| Formula | Symmetry | System | Method | Remark | Result |
|---|---|---|---|---|---|
| trigonal VSnSe4 | P-3m1 | +1.5% uniaxial strain parallel to [11-20] | PBE+D3(BJ) | - | net magnetization 0.2 Bohr magnetons per atom |
| monoclinic Au3In2Ag | C2/m | external pressure of 2 GPa | r2SCAN meta-GGA | - | largest Au–ligand distance in the first coordination shell 3.466 Å; relative volume change -2.647 % |
| Pt2HgSe3 | P-3m1 | - | r2SCAN meta-GGA | doubtful: it includes the strain energy of another functional's geometry | enthalpy of formation -0.4 eV per atom |
| rhombohedral LaLuAl2O6 | R32 | - | r2SCAN+D3(BJ)-ATM | - | cell volume per atom 10 Å3/atom |
| rhombohedral Li8VO6 | R-3 | (0001) biaxial strain, ε = +1% | DFT (PBE) | doubtful | DOS near EF (about ±0.4 eV) 0.234 states/eV per atom; DOS spin polarization near EF 99.29 % |
| orthorhombic RbP3C5 | Amm2 | - | DFT (PBEsol) | - | density 2.315 g/cm³; mean NN distance 1.747 Å; cell length a 5.840 Å; unit-cell parameter b 5.437 Å; c 10.77 Å; mean bond length between the P site and its 3 nearest neighbours 1.920 Å |
| tetragonal Mg3SeTe2 | I-4m2 | - | MACE-MPA-0 (machine-learned potential) | - | lowest q = 0 optical phonon frequency ν_opt (minus sign if imaginary) 48.24 1/cm |
| hexagonal WReTe4 | P-6m2 | external pressure of 6 GPa | r2SCAN+rVV10 | - | cell volume per atom 23 Å3/atom |